Ba(VO)2F8·H2O [#43] (start: r²SCAN) was studied in GW (G0W0@r²SCAN), where its computed electronic band gap equals 7.62 eV. AuVCl6 [#2] was studied in r²SCAN+U+rVV10 (remark: the magnetic order is undecided), where its maximum on-site magnetic moment equals 0.90 Bohr magnetons, its saturation magnetization equals 0.05 T and its energy by which FM order is favored over the best competing order equals 0.0 meV per magnetic atom. Within r²SCAN+rVV10, Mg3O2(TeO3) [#164] is found to have a mass per unit volume of 3.95 g/cm³, a formation energy ΔEcp relative to the most competing phases of 407 meV atom⁻¹ and a crystal binding energy relative to isolated atoms of 4.50 eV atom⁻¹. Within r²SCAN+DMFT at 600 K, paramagnetic, Ti7SiN8 [Fm-3m] is found to have a DMFT mass renormalization of 1.20, a Sommerfeld constant per formula unit calculated within DMFT of 20.0 mJ/(mol K²), a largest single-axis instantaneous local moment from dynamical mean-field theory of 1.56 Bohr magnetons, a largest long-lived local moment along one axis in paramagnetic DMFT of 0.30 Bohr magnetons and a gap in the paramagnetic DMFT spectral function of 0.0 eV. Within r²SCAN+rVV10, La4AsO2 [#1] is found to have a mass per unit volume of 6.60 g/cm³, a formation energy ΔEcp relative to the most competing phases of 60 meV atom⁻¹, a crystal binding energy relative to isolated atoms of 5.92 eV atom⁻¹ and a DOS at the Fermi level of 0.47 per eV per atom. Within DFT (r2SCAN), Cu3ZnO4 [#13] is found to have an enthalpy of formation of -0.90 eV atom⁻¹. Within r²SCAN+rVV10, AgTaSb2Te6 [P63/mcm] is found to have a net spin moment of 0.00 μB/atom. Within hybrid DFT (HSE06), CuFeO2 (cuprous ferrite) [#199] is found to have an enthalpy of formation of -1.12 eV atom⁻¹. Experimentally, CuFeO2 (R-3m) has a formation enthalpy of -127.3 kcal/mol (single crystal, 298 K). Zn3CoO4 [#156] was studied in hybrid DFT (HSE06), where its enthalpy of formation equals -1.53 eV atom⁻¹. Within HSEsol, RbPaS3 [#63] is found to have an average volume per atom of 27.7 A^3/atom. InGe3N5 [#6] was studied in DFT (r2SCAN), where its net spin moment equals 0.00 μB/atom. MoSbO4 [#109] was studied in hybrid DFT (HSE06), where its HSE06 mean altermagnetic band splitting equals 0.071 eV. Within DFT (r2SCAN), Zr2Cr3Si5 [#15] is found to have an enthalpy of formation of -0.46 eV atom⁻¹. BaO [F-43m] was studied in DFT (r2SCAN), where its mass per unit volume equals 4.90 g/cm³, its formation energy ΔEcp relative to the most competing phases equals 95 meV atom⁻¹ and its crystal binding energy relative to isolated atoms equals 5.10 eV atom⁻¹. In experiments on BaO (Fm-3m), the density is 5.992 g/cm³. In experiments on BaO (rock salt, Fm-3m), the cohesive energy is 235 kcal/mol. Within DFT (r2SCAN), AuIrO4 [P21/c] is found to have a formation energy ΔEcp relative to the most competing phases of 56 meV atom⁻¹ and a DOS at the Fermi level of 0.31 per eV per atom. Within r²SCAN+U+rVV10, CaCu2O3 [#65] is found to have a compression modulus of 125 GPa. Within DFT (r2SCAN), SrI2 (strontium iodide) [#58] is found to have an enthalpy of formation of -1.94 eV atom⁻¹. Experiment gives SrI2 (Pbca) a formation enthalpy of -136.1 kcal/mol, or -1.967 eV/atom (298 K). Within DFT (r2SCAN), the (010) surface of GeSe2S [Cc] is found to have a specific surface energy of 0.29 J/m^2. Within DD-r²SCANH with spin-orbit coupling, LuB3O6 [#29] is found to have a minimum direct energy gap less the fundamental gap with the dielectric-dependent hybrid DD-r²SCANH of 0.14 eV. La4Cu4O9 [Pmm2] was studied in r²SCAN+U, where its maximum on-site magnetic moment equals 0.63 Bohr magnetons, its saturation magnetization equals 0.00 T and its energy by which FM order is favored over the best competing order equals -34 meV per magnetic atom. Within r²SCAN+rVV10, a (301)-oriented surface of Sb2Te2S [#62] is found to have a specific surface energy of 0.21 J/m^2. Within DFT (r2SCAN), Sr2Nb2O5 [#4] is found to have a computed lowest direct bandgap of 0.40 eV. VCo3Pd2 [#12] was studied in DFT (r2SCAN) (remark: the magnetic order is undecided), where its maximum on-site magnetic moment equals 1.98 Bohr magnetons, its saturation magnetization equals 0.00 T and its magnitude of the spin polarisation of the Fermi-level density of states equals 0.00 %. Within DFT (r2SCAN), CsLiFe2Se4 [#28] is found to have a computed electronic band gap of 0.78 eV.